{"compound": "Fe3Co3Rh2", "space_group": "P4/mmm", "system": "(111) surface", "method": "r2SCAN", "surface energy γ [J m⁻²]": 2.52}
{"compound": "hafnium(IV) selenite (Hf(SeO3)2)", "space_group": "P-3", "method": "the Bethe-Salpeter equation (on r²SCAN's bands)", "Bethe-Salpeter binding energy E_b of the first singlet exciton [eV]": 1.143, "energy offset ΔE of the lowest optically bright exciton from the lowest singlet state [meV]": 0.000, "E(first non-dark singlet) − E(S_1) [meV]": 0.000, "total oscillator strength f_tot of the first bright exciton [per nm³]": 4.80, "oscillator strength f of the lowest-energy bright exciton, maximized over light polarization [per nm³]": 7.2, "energy of the lowest singlet exciton relative to the lowest triplet [meV]": 705.3}
{"compound": "Nd2TiO5", "space_group": "P21/c", "method": "PBEsol", "modulus of rigidity [GPa]": 28, "elastic modulus [GPa]": 74}
{"compound": "HgBe4Te5", "space_group": "I-4", "system": "(211)-oriented surface", "method": "r2SCAN", "remark": "may be polar", "surface energy γ [J m⁻²]": 0.50}
{"compound": "BaRuO4", "space_group": "P21/c", "method": "r2SCAN", "crystallographic density D_x [g/cm3]": 4.85, "energy relative to competing phases [meV/atom]": 2, "energy of cohesion [eV per atom]": 5.09}
{"compound": "Mg3Zn3Mn2Mo7ON14", "space_group": "P3m1", "method": "HSE06", "calculated smallest valence-to-conduction band separation at the same k-point [eV]": 1.50}
{"compound": "YGeSbTe4", "space_group": "Pnma", "method": "r2SCAN", "crystallographic density D_x [g/cm3]": 5.42, "energy relative to competing phases [meV/atom]": 44, "energy of cohesion [eV per atom]": 3.43}
{"compound": "BeSi2", "space_group": "Cmcm", "method": "r2SCAN", "crystallographic density D_x [g/cm3]": 2.19, "energy of cohesion [eV per atom]": 4.03, "DOS at the Fermi level [per eV per atom]": 0.342}